We ran HSE on orthorhombic perovskite calcium manganite (remark: not the ground state) and found that its total magnetic moment per atom is 0.60 μ_B/atom.
When PbSi₄C₅ [R3m, rhombohedral] is calculated with SevenNet-l3i5 (machine-learned potential), the VRH shear modulus G is 97.54 GPa, the Hill-averaged Young's modulus is 250.3 GPa, the elastic constant C11 is 340.6 GPa, the elastic constant C12 is 136.7 GPa, the elastic constant C13 is 105.3 GPa and the elastic constant C33 is 356.9 GPa.
When ordered TiSi₀.₅Sn₀.₅ [P6̄m2, hexagonal] is calculated with DFT-LDA, the formation energy per atom is -0.41 eV/atom.
When Mn₃CoSi₄ [R3, rhombohedral] (-2% uniaxial strain along [0001]) is calculated with GGA-PBE, the lattice parameter a is 6.391 Å, the c-axis lattice parameter is 7.598 Å, the ρ_calc is 6.230 g/cc, the average nearest-neighbor distance is 2.276 Å, the shortest Co–X distance (X in the first shell) is 2.234 Å and the longest Co bond length in the first coordination shell is 2.767 Å.
We ran WC on PdMoTe₄ [P3̄m1, trigonal] (remark: doubtful: it includes the strain energy of another functional's geometry) and found that its formation energy per atom is -0.09 eV/atom.
When CsRbPb₂I₆ [P4/mmm, tetragonal] is calculated with PET-OMAD-S (machine-learned potential), the formation energy per atom is -1.09 eV/atom.
We ran GGA-PBE on ordered Hf₀.₇₅Zr₀.₂₅O₂ [Pmm2, orthorhombic] (remark: doubtful) and found that its directionally averaged hole effective mass (harmonic mean) is 1.213 m_0.
We ran GGA-PBE on HfGe₄SiN₈ [C2/m, monoclinic] (-2.25% uniaxial strain along [001], other dimensions held) and found that its calculated minimum direct band gap is 1.065 eV.
When ordered Sn₁.₅Si₁.₅C [P3m1, trigonal] is calculated with WC, the density of states within about 0.2 eV of the Fermi energy is 0.352 states/eV per atom.
We ran GGA-PBE on MgCr₄S₈ [R3m, rhombohedral] (+4.5% uniaxial strain along [11-20]) and found that its total magnetic moment per atom is 0.77 μ_B/atom.
We ran PET-OMat-S (machine-learned potential) on RuRhAl₂ [P4/mmm, tetragonal] and found that its elastic constant C44 is 109.8 GPa, its Poisson's ratio from the Hill-averaged bulk and shear moduli is 0.265, its polycrystalline longitudinal sound velocity is 6.498 km/s, its polycrystalline transverse sound velocity is 3.674 km/s and its Debye temperature derived from elastic moduli is 510.6 K.
When copper thiochromite (CuCr₂S₄) [C2/m, monoclinic] is calculated with DFT-LDA (remark: not the ground state), the total magnetic moment per atom is 0.26 μ_B/atom. Experiment gives CuCr2S4 (spinel, Fd-3m) a saturation moment per atom of 0.714 μB (approximate value).